Computed values

| crystal | space group | functional | result |
|---|---|---|---|
| Al2SrBr8 | P2/c, No. 13 | r2SCAN+rVV10 | closest Al–Br contact distance 2.31 angstrom; closest Sr–Br contact distance 3.17 angstrom |
| MnOF2 | P21/c, No. 14 | r2SCAN meta-GGA | shortest O–O distance 1.27 angstrom; closest Mn–F contact distance 1.96 angstrom |
| InPbAg2Br8 | P2/m, No. 10 | r2SCAN+rVV10 | closest In–Br contact distance 2.68 angstrom; closest Ag–Br contact distance 2.69 angstrom; closest Pb–Br contact distance 2.92 angstrom |
| Pd9Te4 | P21/c, No. 14 | r2SCAN meta-GGA | closest Pd–Te contact distance 2.61 angstrom |
| Mg2V2O7 | P-1 | r2SCAN meta-GGA | closest V–O contact distance 1.63 angstrom; closest Mg–O contact distance 1.99 angstrom |
| TiCu2F8 | C2/m, No. 12 | r2SCAN+rVV10 | closest Cu–F contact distance 1.84 angstrom; closest Ti–F contact distance 1.87 angstrom |
| Cr2Se2IBr | Pmm2 | r2SCAN+rVV10 | closest Cr–Se contact distance 2.52 angstrom; closest Cr–Br contact distance 2.53 angstrom; closest Cr–I contact distance 2.70 angstrom |
| CrCaF5 | C2/c, No. 15 | r2SCAN+U | closest Cr–F contact distance 1.88 angstrom; closest Ca–F contact distance 2.20 angstrom |
| ZrSnS4 | Pmn21 | r2SCAN+rVV10 | closest Sn–S contact distance 2.56 angstrom; closest Zr–S contact distance 2.56 angstrom |
| La2PbBr2 | P-3m1, No. 164 | r2SCAN+rVV10 | closest La–Br contact distance 3.11 angstrom; closest Pb–La contact distance 3.23 angstrom |
| SrNiF6 | R-3m | r2SCAN+U | closest Ni–F contact distance 1.77 angstrom; closest Sr–F contact distance 2.65 angstrom |
| CuPdF5 | C2/c | r2SCAN+rVV10 | closest Cu–F contact distance 1.85 angstrom; closest Pd–F contact distance 1.95 angstrom |
| AlYSe3 | Cmc21, No. 36 | r2SCAN+rVV10 | closest Al–Se contact distance 2.34 angstrom; closest Y–Se contact distance 2.78 angstrom |
| Bi2GeO5 | Cmc21, No. 36 | r2SCAN meta-GGA | closest Ge–O contact distance 1.73 angstrom; closest Bi–O contact distance 2.17 angstrom |
| Th8Tc3Te4S | R-3m | r2SCAN+rVV10 | closest Th–Tc contact distance 2.82 angstrom; closest Th–S contact distance 2.98 angstrom; closest Th–Te contact distance 3.22 angstrom |
| hexagonal Laves phase Al2Hf | - | r2SCAN meta-GGA | shortest Al–Al distance 2.55 angstrom; closest Hf–Al contact distance 3.07 angstrom |
| Zr6SiSb2 | P-62m, No. 189 | r2SCAN meta-GGA | closest Zr–Si contact distance 2.69 angstrom; closest Zr–Sb contact distance 2.93 angstrom |
| Te2O5 | P21 | r2SCAN meta-GGA | closest Te–O contact distance 1.86 angstrom |
| alpha-Ti4Bi2O11 | - | r2SCAN meta-GGA | closest Ti–O contact distance 1.80 angstrom; closest Bi–O contact distance 2.16 angstrom |
| güggenite (MgCu2O3) | - | r2SCAN meta-GGA | closest Cu–O contact distance 1.91 angstrom; closest Mg–O contact distance 2.02 angstrom |
| PdCrP | P-62m, No. 189 | r2SCAN meta-GGA | closest Pd–P contact distance 2.38 angstrom; closest Cr–P contact distance 2.53 angstrom |
| Mo2Se3S | P3m1 | r2SCAN+rVV10 | closest Mo–S contact distance 2.42 angstrom; closest Mo–Se contact distance 2.52 angstrom |
| Cu2ZnGeTe4 | I-4 | r2SCAN+rVV10 | closest Cu–Te contact distance 2.54 angstrom; closest Zn–Te contact distance 2.62 angstrom; closest Ge–Te contact distance 2.64 angstrom |
| Ga3BN4 | Cm, No. 8 | r2SCAN meta-GGA | closest B–N contact distance 1.59 angstrom; closest Ga–N contact distance 1.86 angstrom |